Calculated properties

| crystal | space group | system | method | remark | result |
|---|---|---|---|---|---|
| m-hafnium(IV) oxide | - | complex of substitutional W on the Hf site and substitutional Si on the Hf site, spin-polarized, total moment 1 μB at charge state +1 and 2 μB at charge state 0, not the lowest-energy structure but a metastable one at charge state 0 | DD-r²SCAN | such values missed their lab check | relaxation energy (charge +1, from the geometry of charge 0) 1.01 eV; Huang Rhys factor (charge +1, from the geometry of charge 0) 20; effective phonon energy (charge +1, along the +1/0 configuration coordinate) 45 meV; relaxation energy (charge 0, from the geometry of charge +1) 1.05 eV; Huang Rhys factor (charge 0, from the geometry of charge +1) 21; effective phonon energy (charge 0, along the +1/0 configuration coordinate) 43 meV |
| alpha-quartz silicon(IV) oxide | - | complex of substitutional Zr on the Si site and substitutional Ga on the Si site, spin-polarized, total moment 2 μB at charge state +1 and 1 μB at charge state 0, not the lowest-energy structure but a metastable one at charge state 0 | HISS | it has rearranged away from the named sites; the same atoms are lower as another defect; from an extrapolated curve; such values missed their lab check | relaxation energy (charge +1, from the geometry of charge 0) 3.02 eV |
| α-aluminum(III) oxide | R-3c, no. 167 | complex of an O vacancy defect and substitutional Mg on the Al site, M_tot = 0 μ_B at q = +1, M_tot = 1 μ_B at q = 0 | HSE06 | such values missed their lab check | relaxation energy (charge +1, from the geometry of charge 0) 1.57 eV; Huang Rhys factor (charge +1, from the geometry of charge 0) 25; effective phonon energy (charge +1, along the +1/0 configuration coordinate) 55 meV; relaxation energy (charge 0, from the geometry of charge +1) 1.57 eV; Huang Rhys factor (charge 0, from the geometry of charge +1) 25; effective phonon energy (charge 0, along the +1/0 configuration coordinate) 56 meV |
| 4H-carborundum | - | complex of a C interstitial and substitutional Sc on the Si site, Si_k site, net magnetic moment 0 μB when the charge is -1 and 1 μB when it is -2 | DD-r²SCAN | such values missed their lab check | relaxation energy (charge -1, from the geometry of charge -2) 0.49 eV; Huang Rhys factor (charge -1, from the geometry of charge -2) 8.3; effective phonon energy (charge -1, along the -1/-2 configuration coordinate) 53 meV; relaxation energy (charge -2, from the geometry of charge -1) 0.46 eV; Huang Rhys factor (charge -2, from the geometry of charge -1) 8.1; effective phonon energy (charge -2, along the -1/-2 configuration coordinate) 50 meV |